SO2 (space group P42/mnm, no. 136) | rev-vdW-DF2 | DOS within ~0.2 eV of EF: 0.101 states/eV per atom | energy difference ΔE with respect to the Aea2 phase: 1009 meV/atom
Hg3Zn3Se4Te2 (space group P3m1, no. 156) | MACE-MPA-0+D3(BJ) (machine-learned potential) | cell volume per atom: 28.0 Å3/atom
BaWPO6 (space group P312, no. 149) | GGA-PBEsol | DOS within ~0.2 eV of EF: 0.317 states/eV per atom | modulus of rigidity (Hill average): 46.64 GPa | E_Hill: 123.3 GPa | C11: 263.0 GPa | C12: 140.0 GPa | C13: 54.08 GPa
Lu3CuGeS7 (space group P63) | HSE | calculated Eg (direct): 2.751 eV
Ta2WPtSe8 (space group P-6m2, no. 187) | HSE06+D3(BJ) | calculated bandgap energy: 0.00 eV
MnFeHfGe2 (space group I-4m2, no. 119) | PET-OMat-S (machine-learned potential) (remark: without LO-TO splitting) | highest optical phonon frequency at Γ: 296 cm-1
VSn2 (space group I4/mcm, no. 140) | PBEsol+DMFT | largest local d moment surviving at long times in the paramagnet: 0.603 Bohr magnetons | maximum instantaneous local moment of a d shell: 2.007 Bohr magnetons | mass enhancement m*/m: 1.542
TaCu6Al5 (space group Cmmm), +2.4% biaxial strain in the (001) plane, other dimensions held | r2SCAN+SOC | DOS within ~0.4 eV of EF: 0.378 states/eV per atom | E_strain: 12.88 meV/atom | average in-plane normal stress (+ tensile, − compressive): 6.090 GPa
RuPdGe2Si2 (space group R-3m, no. 166) | WC (remark: doubtful: it includes the strain energy of another functional's geometry) | formation energy: -0.20 eV atom⁻¹
ScAg2InS4 (space group P2/m, no. 10) | HSE | formation energy: -0.93 eV atom⁻¹
Na2CdSiSe4 (space group I-42m) | MS0 | cell volume per atom: 27.9 Å3/atom
L12 CrPd3 (space group Pm-3m, no. 221) | r²SCAN | cell volume per atom: 14.8 Å3/atom